First-principles data

formula  symmetry  case  theory  remark  surface energy [J/m²]
hexagonal FePt5  P-62m  (10-10) surface plane, 12.4 Å thick  LDA  doubtful: it includes the strain energy of another functional's geometry  2.68
Nb8Pd  Fmmm  (001) surface, 13.7 Å film  PBEsol  -  2.67
cubic Cs2NaCrF6  Fm-3m  (110) surface plane, 12.2 Å thick  r²SCAN  -  0.43
rhombohedral ordered Mg0.5Cd0.5S0.75Te0.25  R3m  (11-20) surface plane, 4.2 Å thick  r²SCAN+rVV10  doubtful: it includes the strain energy of another functional's geometry  0.45
orthorhombic PtGe2  Pnnm  (110) surface plane, 16.9 Å thick  r²SCAN  -  0.99
rhombohedral TaNb2C2  R-3m  (11-20) surface plane, 4.7 Å thick  HSEsol+SOC  doubtful: it includes the strain energy of another functional's geometry  3.63
ZnInNO  Pca21  (100) surface, 8.8 Å film  r²SCAN  -  1.23
VNbO4  I41/a  (001) surface, 5.1 Å film  r²SCAN+D3(BJ)-ATM  doubtful: the cells may differ in a second way, such as a distortion that only some of them made, so their differences needn't come from the stated change  0.84
monoclinic RbGaP  C2/m  (010) surface plane, 4.0 Å thick  r²SCAN  -  0.35
cubic BaSrPt  F-43m  (110) surface plane, 10.5 Å thick  PBEsol  -  0.50
ZrNiCuSi2  I-4m2  (100) surface, 5.6 Å film  r²SCAN+rVV10  -  2.52
tetragonal YNbSi  I4/mmm  (001) surface plane, 15.5 Å thick  r²SCAN+SOC  doubtful: it includes the strain energy of another functional's geometry  0.84